Calculations on an O vacancy near the interface of amorphous Al2O3 on amorphous SiO2 (5.9 Å into the amorphous SiO2 from interface 2, at a site bonded to 2 Si) with HISS (remark: one site in one model; a metastable level in HSE06; not converged with the cell's size; the same calculation in HSE06 missed its lab check) yield an E(+2/+1) − EV, with EV of amorphous Al2O3 of 3.61 eV and an E(+1/0) − EV, with EV of amorphous Al2O3 of 1.36 eV.